Calculated properties

Within GGA-PBEsol, randomly distributed substitutional Pd on Mo sites in molybdenum (Im-3m) (3.0 defects per 100 lattice sites) is found to have a shortest Pd–Pd distance of 2.80 angstrom, a d_min(Pd–Mo) of 2.69 angstrom and a shortest Mo–Mo distance of 2.60 angstrom. Within GGA-PBEsol, randomly distributed substitutional Pd on Ni sites in nickel monosilicide (Pnma) (12.0 defects per 100 lattice sites, i.e. 24% of the Ni sublattice) is found to have a shortest Pd–Pd distance of 2.72 angstrom, a d_min(Pd–Ni) of 2.65 angstrom, a d_min(Pd–Si) of 2.32 angstrom, a shortest Ni–Ni distance of 2.62 angstrom, a d_min(Ni–Si) of 2.21 angstrom and a shortest Si–Si distance of 2.54 angstrom.